Simulation summary

We ran PBE on SiO2 (space group Pna21) (+1.5% uniaxial strain along [001]) and found that its E(ε) − E(0) is 0.584 meV atom⁻¹ and its longitudinal stress in uniaxial tension (+) or compression (−) is 0.992 GPa. We ran r2SCAN on cubic NbC (space group Fm-3m) (using the VC cell parameters) and found that its B0 is 735 GPa. Measurements on unstrained NbC (NaCl type, Fm-3m) find a bulk modulus of 311 GPa. When orthorhombic FeCuBaAs2 (space group F222) (using the BaAgFeAs2 cell parameters) is calculated with RPBE, the N(E) within ~0.4 eV of EF is 0.405 states/eV per atom and the largest atomic spin magnetic moment is 2.978 Bohr magnetons. When hexagonal AlPtY (space group P-62m) is calculated with LAK (remark: doubtful), the N(E) within ~0.2 eV of EF is 0.625 states/eV per atom.